Computed values

NiRuCu6 in P4/mmm by PET-OMat-S (machine-learned potential) -> isotropic shear modulus μ (Hill approximation) 49.99 GPa, VRH Young's modulus 136.4 GPa, elastic stiffness c11 261.8 GPa, elastic stiffness c12 87.88 GPa, elastic stiffness c13 156.7 GPa, elastic stiffness c33 180.2 GPa
Na2MgZrSeS3 in #6 by DFT-PBEsol -> volume per atom 20.5 A^3/atom
LuVF6 in #225 by DFT-r2SCAN -> volume per atom 16.8 A^3/atom
B2 ScCu in Pm-3m by PET-OMAD-S (machine-learned potential) (remark: without LO-TO splitting) -> ω_max(Γ) 195 1/cm